[EV93] Fe₅Si(10-10) (space group P-3m1, trigonal), 6.8 Å thick film: total magnetic moment per atom = 1.96 μB/atom
[r²SCAN+D3(BJ)] DySBr (space group Pmmn, orthorhombic), atomically thin sheet, 2 layers thick: total magnetic moment per atom = 1.67 μB/atom
[HSE06] Cr2TeO6, (001) film, about 9 Å thick, with S for the outermost O: total magnetic moment per atom = 0.44 μB/atom
[optPBE-vdW] CoPt, film, in (001) orientation,, thickness ≈ 7 Å: total magnetic moment per atom = 1.05 μB/atom
[r²SCAN] IrCo₈(0 0 1) (space group I4/mmm, tetragonal), 7.0 Å thick film: total magnetic moment per atom = 1.82 μB/atom
[optPBE-vdW] Co₂Ru₄Ge₂Si (space group Amm2, orthorhombic): total magnetic moment per atom = 0.48 μB/atom
[HSE06] Ir₂CoAl, film, in (11-20) orientation,, t ≈ 8 Å, outermost Al atoms replaced with Ag: total magnetic moment per atom = 0.51 μB/atom
[PBEsol] Li₂TlMnBr₆(1 0 0) (space group P-1, triclinic), 15.6 Å thick film: total magnetic moment per atom = 0.40 μB/atom
[rVV10] monoclinic VTe2 (space group C2/m), sheet, 1 layer: total magnetic moment per atom = 0.38 μB/atom
[PBEsol] TiAlIr2Co8 (space group P-4m2): total magnetic moment per atom = 1.04 μB/atom
[PBEsol] U₂RuC₂(0 0 1) (space group I4/mmm, tetragonal), 18.5 Å thick film: total magnetic moment per atom = 0.21 μB/atom
[r²SCAN] mu-Ta₇Fe₆: total magnetic moment per atom = 0.86 μB/atom
[LDA] FeSb₂O₆(1 0 0) (space group P4₂/mnm, tetragonal), 7.0 Å thick film: total magnetic moment per atom = 0.47 μB/atom
[r²SCAN] W₂MoVO₈(0 1 0) (space group Cmmm, orthorhombic), 3.4 Å thick film (remark: doubtful): total magnetic moment per atom = 0.48 μB/atom
[vdW-DF] LiScTiRuO6 (space group P21): total magnetic moment per atom = 0.20 μB/atom
[HSE06] Mg3Gd (space group Fm-3m) (remark: not the ground state): total magnetic moment per atom = 1.85 μB/atom
[N12] NpFe2Si2 (space group I4/mmm): total magnetic moment per atom = 0.55 μB/atom
[v2-sregTM] Ti₃CrN₄(11-20) (space group R-3m, rhombohedral), 7.4 Å thick film: total magnetic moment per atom = 0.31 μB/atom
[PBEsol] MnPt₅Ni₆(0 1 0) (space group Cmmm, orthorhombic), 11.2 Å thick film: total magnetic moment per atom = 0.70 μB/atom
[MS1] Co, (0001) film, about 10 Å thick, with Ir for the outermost Co: total magnetic moment per atom = 1.14 μB/atom
[HSE06] alpha-Sr₂VO₄(1 0 0), 9.4 Å thick film: total magnetic moment per atom = 0.14 μB/atom
[PBEsol] Fe5Ga (space group Cmmm), (100) surface, 3.9 Å film: total magnetic moment per atom = 1.99 μB/atom
[LDA] Co2Al3 (space group I4/mmm): total magnetic moment per atom = 0.19 μB/atom
[PBEsol] Co₄Pt₃Pd₂Ni (space group P4/mmm, tetragonal): total magnetic moment per atom = 1.00 μB/atom